1. Y2MgZrO6 in P21/c, calculated at 300 K: DFT (r2SCAN) phonon frequency below which 50% of the heat is carried 64 cm⁻¹, phonon frequency below which 90% of the heat is carried 224 cm⁻¹
2. BaAg2SnSe2S2 in C2: r2SCAN with spin–orbit coupling (remark: The undoped crystal's own electrons and holes change the coefficient by 10 μV/K or more up to 10¹⁸ per cm³ at 900 K, and the second set's often at heavier doping and lower temperature too. Those values hang on the gap, and on giving electrons and holes the same relaxation time. r2SCAN usually makes a gap too narrow. HSE06 gives these bands a gap of 1.10 eV) intrinsic σ/τ along the most conductive axis at 300 K 1.3e-05 ×10¹⁸ per Ω m s, intrinsic σ/τ along the most conductive axis at 600 K 0.011 ×10¹⁸ per Ω m s, intrinsic σ/τ along the most conductive axis at 900 K 0.13 ×10¹⁸ per Ω m s, intrinsic conductivity per relaxation time σ/τ at 300 K along the second most conductive axis 1.1e-05 ×10¹⁸ per Ω m s, intrinsic conductivity per relaxation time σ/τ at 600 K along the second most conductive axis 0.0089 ×10¹⁸ per Ω m s, intrinsic conductivity per relaxation time σ/τ at 900 K along the second most conductive axis 0.11 ×10¹⁸ per Ω m s
3. lead hydroxychloride in C2/m, free carriers (electrons): r2SCAN with spin–orbit coupling highest power factor normalised by the relaxation time at 300 K 6.8 ×10¹⁰ W/(m K² s), highest power factor normalised by the relaxation time at 600 K 16 ×10¹⁰ W/(m K² s), highest power factor normalised by the relaxation time at 900 K 24 ×10¹⁰ W/(m K² s)
4. dyscrasite (Ag3Sb) in Pmm2: PBEsol with spin–orbit coupling plasma frequency 6.3 eV, square root of the mean-square Fermi velocity 1.01 ×10⁶ m/s, N_↑(E_F) + N_↓(E_F) 0.28 per eV per atom, λ_ep 0.62, λ_tr 0.64, energy below which phonons contribute 50% of the transport coupling constant λ_tr 6.4 meV